r²SCAN + T-matrix and Boltzmann transport run on ZnInGaO4 [R3m], V on Zn's site, ordered model, charge +3, no free-carrier scattering, 1e20 defects/cm³, averaged over directions (remark: this method missed its lab check on dopants that give free carriers; the defect's scattering is probably a little low; the real, disordered material conducts heat much less well) finished: phonon thermal conductivity at room temperature with mean free paths limited to 20 nm by boundary scattering = 4.45 W/m·K, phonon thermal conductivity at room temperature with mean free paths limited to 100 nm by boundary scattering = 6.97 W/m·K, phonon thermal conductivity at room temperature with mean free paths limited to 1000 nm by boundary scattering = 11.3 W/m·K
PBEsol (partly with r²SCAN force constants) + T-matrix and Boltzmann transport run on 4H-silicon carbide, B_C center, 4H, C(k) site, q = -1, defect concentration 1×10²⁰ cm⁻³, free-carrier scattering neglected, directionally averaged (remark: the same calculation in r2SCAN missed its lab check on dopants that give free carriers; the defect's scattering is probably a little low; the change in the bonds probably reaches beyond the atoms calculated) finished: lattice thermal conductivity κL at room temperature including only the force-constant perturbation of the defect = 386 W/m·K
r²SCAN + T-matrix and Boltzmann transport run on zinc-blende GaSb [F-43m], Te on Sb's site, charge +1, no free-carrier scattering (remark: this method missed its lab check on dopants that give free carriers; the defect's scattering is probably a little low) finished: kL (300 K, defect conc. 1e17 cm⁻³) = 36.2 W/m·K, lattice thermal conductivity κL (300 K, 1e18 defects/cm³) = 36.2 W/m·K, lattice thermal conductivity κl (300 K, 1e19 defects/cm³) = 35.8 W/m·K, kph (300 K, defect conc. 1e20 cm⁻³) = 32.3 W/m·K, lattice thermal conductivity κL (300 K, 1e21 defects/cm³) = 19.4 W/m·K
PBEsol (partly with r²SCAN force constants) + T-matrix and Boltzmann transport run on sapphire (aluminium oxide), Ca_Al center, defects of charge -1 at 1×10²⁰ cm⁻³, no scattering by free electrons or holes, mean over crystal directions (remark: the same calculation in r2SCAN missed its lab check on dopants that give free carriers) finished: lattice thermal conductivity κL at room temperature in the mass-only approximation for defect scattering = 35.7 W/m·K
PBEsol (partly with r²SCAN force constants) + T-matrix and Boltzmann transport run on ZB gallium(III) arsenide, Mn_Ga center, charge state -1, 5 unpaired electrons, free-carrier scattering neglected (remark: the same calculation in r2SCAN missed its lab check on dopants that give free carriers; the defect's scattering is probably a little low; leaves out scattering by the defect's spin or reorientation) finished: kL (300 K, defect conc. 1e17 cm⁻³) = 35.9 W/m·K, lattice thermal conductivity κL (300 K, 1e18 defects/cm³) = 35.7 W/m·K, lattice thermal conductivity κl (300 K, 1e19 defects/cm³) = 33.9 W/m·K, kph (300 K, defect conc. 1e20 cm⁻³) = 25.6 W/m·K, lattice thermal conductivity κL (300 K, 1e21 defects/cm³) = 13.3 W/m·K
HSE06 (partly with r²SCAN force constants) + T-matrix and Boltzmann transport run on magnesia [Fm-3m], N_O center, q = -1, without phonon-carrier scattering (remark: the same calculation in r2SCAN missed its lab check on dopants that give free carriers; the defect's scattering is probably a little low) finished: kL (300 K, defect conc. 1e17 cm⁻³) = 54.9 W/m·K, lattice thermal conductivity κL (300 K, 1e18 defects/cm³) = 54.8 W/m·K, lattice thermal conductivity κl (300 K, 1e19 defects/cm³) = 54.5 W/m·K, kph (300 K, defect conc. 1e20 cm⁻³) = 52.0 W/m·K, lattice thermal conductivity κL (300 K, 1e21 defects/cm³) = 40.6 W/m·K
PBEsol (partly with r²SCAN force constants) + T-matrix and Boltzmann transport run on wurtzite aluminum nitride [P6_3mc], As_i center, defects of charge -1 at 1×10²⁰ cm⁻³, no scattering by free electrons or holes, mean over crystal directions (remark: the same calculation in r2SCAN missed its lab check on dopants that give free carriers; the defect's scattering is probably a little low; rough, as an atom is too loosely held to be harmonic) finished: lattice thermal conductivity κL at room temperature with the defect modeled as a massless force-constant perturbation = 74.5 W/m·K
r²SCAN + T-matrix and Boltzmann transport run on beta-Si3N4 [P63/m], Zn on Si's site, charge -2, no free-carrier scattering, 1e20 defects/cm³, averaged over directions (remark: this method missed its lab check on dopants that give free carriers; the defect's scattering is probably a little low; may not be converged in the phonon mesh; this method makes the pure crystal's conductivity far too high) finished: lattice thermal conductivity κL at room temperature including only the force-constant perturbation of the defect = 105 W/m·K